Computed values

- Al3BaMg in I-4m2, using the BaMgGa3 cell parameters: r²SCAN+rVV10 density of states within about 0.2 eV of the Fermi energy 0.343 states/eV per atom
- Ca4PBr5 in C2/m: PBEsol bulk modulus B 22 GPa
- chalcopyrite ZnSnN2 in I-42d: r2SCAN ρ_calc 6.534 g cm⁻³, average nearest-neighbor distance ⟨dNN⟩ 2.057 Å, a-axis length 4.745 Å, lattice parameter c 9.575 Å, mean distance between the nitrogen site and the 4 closest atoms 2.061 Å
- ErNaSe2 in R-3m: HSE12s net magnetic moment μ 0.75 μB/atom
- BCuTi in Cmcm: HSE06 bulk modulus B 187 GPa
- GeO2SnSr6 in Fm-3m: LDA G_VRH 42.77 GPa, E_VRH 102.0 GPa, largest normal-mode wavenumber at the simulation cell's Brillouin-zone center 357.1 cm-1, polycrystalline Poisson's ratio ν (Hill average) 0.193, speed of sound (longitudinal, polycrystalline) 4.726 km s⁻¹, transverse acoustic velocity vT in polycrystalline form 2.916 km s⁻¹
- chalcopyrite GeMgP2, sheared by +1.5% between the [100] and [001] axes: MACE-MPA-0 (machine-learned potential) elastic strain energy 0.586 meV per atom, τ_shear 0.561 GPa
- Pb6SiO8 in F-43m: r2SCAN electron effective mass m* 0.46 m0